Calculated properties

According to r2SCAN+rVV10, fully quasi-harmonic, Ag2ZnBr4 (Fd-3m) has a mean linear thermal expansion coefficient at 300 K within the full quasi-harmonic approximation (r2SCAN) of 16.1 ×10⁻⁶ K⁻¹.